{"compound": "La2Au2SbP", "space_group": "P3m1", "method": "HISS", "calculated band gap [eV]": 0.0}
{"compound": "Li3TaSe2Te2", "space_group": "Cmm2", "method": "GAM", "heat of formation [eV per atom]": -0.6}
{"compound": "Sn3CdO4", "space_group": "Amm2", "method": "vdW-DF3-opt2", "electronic density of states near the Fermi level (within about 0.2 eV) [states/eV per atom]": 0.049}
{"compound": "2H-YCuO2", "system": "ε_biax = -0.5% in the (0001) plane", "method": "AM05", "volume per atom [Å³/atom]": 15}
{"compound": "CuHf2Sb3", "space_group": "P-4m2", "method": "r2SCAN", "C33 [GPa]": 176.1, "C44 [GPa]": 41.98, "polycrystalline Poisson's ratio ν (Hill average)": 0.289, "longitudinal wave speed cL in a polycrystal [km s⁻¹]": 4.073, "aggregate shear-wave velocity VS [km s⁻¹]": 2.218, "Debye temperature from elastic constants [K]": 264.2}
{"compound": "Ti2NbGeSi5", "space_group": "C2", "method": "r2SCAN", "heat of formation [eV per atom]": -0.5}
{"compound": "Al2In2N2PAs", "space_group": "Pmm2", "system": "ε_biax = -1% in the (100) plane", "method": "PBEsol", "electronic density of states near the Fermi level (within about 0.2 eV) [states/eV per atom]": 0.245, "E(ε) − E(0) [meV/atom]": 1.368, "half-trace of the in-plane stress tensor (compression negative) [GPa]": -1.386}
{"compound": "SrCdAsI", "space_group": "R-3m", "system": "using the SrZnAsI cell parameters", "method": "PET-OMat-S+D3(BJ) (machine-learned potential)", "lowest optical phonon frequency at Γ (imaginary shown as negative) [cm⁻¹]": 30.62}
{"compound": "gallium arsenide", "space_group": "P42/mnm", "system": "(001) biaxial strain, ε∥ = +3.6%, ε⊥ = 0", "method": "evGW0@r2SCAN", "calculated band gap [eV]": 0.9, "experiment": "unstrained GaAs (cubic, F-43m): band gap = 1.42 eV (direct)"}
{"compound": "ZrTiB4", "space_group": "Immm", "method": "optB88-vdW", "volume per atom [Å³/atom]": 10}
{"compound": "BaCdCu2P2", "space_group": "P-3m1", "method": "HSE06", "lowest optical phonon frequency at Γ (imaginary shown as negative) [cm⁻¹]": 77.53}
{"compound": "WSO2", "space_group": "Cmmm", "method": "PBEsol", "remark": "doubtful: the cell and its end members may not have kept one structure", "alloy formation enthalpy from the P6/mmm parent compounds WO3 and WS3 [meV/atom]": 257.1}
{"compound": "SrGeSSe", "space_group": "P4/mmm", "method": "PET-MAD-S 1.6 (machine-learned potential)", "C44 [GPa]": 23.72, "polycrystalline Poisson's ratio ν (Hill average)": 0.251, "longitudinal wave speed cL in a polycrystal [km s⁻¹]": 4.862, "aggregate shear-wave velocity VS [km s⁻¹]": 2.805, "Debye temperature from elastic constants [K]": 313.7}
{"compound": "MgCd2S3", "space_group": "P3m1", "system": "ε_biax = -1% in the (0001) plane", "method": "MACE-MPA-0 (machine-learned potential)", "volume per atom [Å³/atom]": 25}
{"compound": "Sn5Ge2Si3", "space_group": "Imm2", "system": "-2.4% biaxial strain in the (100) plane, other dimensions held", "method": "PBEsol", "remark": "without LO-TO splitting", "highest phonon wavenumber at q = 0 (without LO–TO splitting) [cm⁻¹]": 427}
{"compound": "CsCl-type cobalt aluminide", "system": "ε_biax = +2% in the (111) plane", "method": "MACE-MPA-0 (machine-learned potential)", "remark": "without LO-TO splitting", "highest phonon wavenumber at q = 0 (without LO–TO splitting) [cm⁻¹]": 293}